Simulation summary

According to DFT-HSE06, C on Si's site with added H near the interface of nitrided SiO2 on the polar faces of 4H-SiC (d = 0.7 Å into 4H-SiC, interface 1, 4H-SiC (0001) (Si face)/nitrided SiO2) (remark: one site in one model; the passivant doesn't stay bonded at the defect; not checked against measurements) has a binding energy (positive if bound) relative to interstitial H 4.9 Å into the 4H-SiC, Fermi level at the VBM of 4H-SiC of 2.42 eV and a binding energy of H (positive for bound) referenced to the H interstitial 4.9 Å deep in 4H-SiC, EF at midgap of 4H-SiC of 2.82 eV.